Calculated properties

short-circuited ZrB2(0001)/Hf0.5Zr0.5O2(001)/ZrB2(0001) capacitor with a polar Pca2_1 film and B-terminated electrodes, 8 cation planes thick, ordered alloy, AlB2-type ZrB2 strained to fit the film, abrupt single-domain model, polarization counted from cubic fluorite, at the interface that the polarization points toward
functional: r²SCAN+rVV10
remark: not checked against measurements; the film reconstructed here
surface density of contacts between the film's Zr and the electrode's B: 16.4 per nm²
smallest interatomic separation between film-side Zr and electrode-side B: 2.45 Å
average length of interfacial contacts between Zr atoms of the film and B atoms of the electrode: 2.70 Å
surface density of contacts between the film's Hf and the electrode's Zr: 3.8 per nm²
smallest interatomic separation between film-side Hf and electrode-side Zr: 3.78 Å
average length of interfacial contacts between Hf atoms of the film and Zr atoms of the electrode: 4.01 Å